DFT results

KNbO3 in Amm2, at 2.5 GPa
functional: PBEsol
CBM effective mass: 0.45 m_0

MgCdS₂ in P3m1, on the lattice of MgZnS2
functional: LDA
lowest zone-center optical phonon frequency (negative if imaginary): 11.16 cm⁻¹